Calculated properties

According to DFT-r2SCAN, Mg1 Sr7 (P4/mmm, tetragonal) has a density of 2.55 g/cm³, a cohesive energy of 1.78 eV/atom and a states at Fermi level of 1.52 per eV per atom. According to vdW-DF3-opt2, geikielite (magnesium titanate) (R-3, rhombohedral) has a density of 3.88 g/cm³ and an energy above competing phases of -25 meV/atom. Experiment gives it a density of 3.91 g/cm³ (298 K). According to r²SCAN+D4, cubic germanium selenide has a density of 5.75 g/cm³ and a states at Fermi level of 0.003 per eV per atom. Measurements on GeSe (orthorhombic, Pnma) find a density of 5.52 g/cm³. According to DFT-r2SCAN, Cs2GeF6 (Fm-3m) has a density of 4.14 g/cm³, an energy above competing phases of -65 meV/atom and a cohesive energy of 4.19 eV/atom. When it is measured, the density is 4.1 g/cm³ (I1_1). According to DFT-r2SCAN, CsCl-type MgRh has a density of 7.13 g/cm³, an energy above competing phases of -60 meV/atom and a states at Fermi level of 0.45 per eV per atom. According to DFT-r2SCAN, Be1 H1 Nb1 (Cmcm, orthorhombic) has a density of 6.13 g/cm³, an energy above competing phases of -94 meV/atom, a cohesive energy of 4.54 eV/atom and a states at Fermi level of 0.12 per eV per atom. According to DFT-r2SCAN, Fe2PdGe (P4/mmm) has a density of 8.97 g/cm³, an energy above competing phases of 142 meV/atom, a cohesive energy of 4.42 eV/atom and a states at Fermi level of 0.57 per eV per atom. At the DFT-r2SCAN level, H6 Hf1 Na1 Ru1 (F-43m, cubic) shows a density of 6.86 g/cm³, an energy above competing phases of 61 meV/atom, a cohesive energy of 3.38 eV/atom and a states at Fermi level of 0.36 per eV per atom.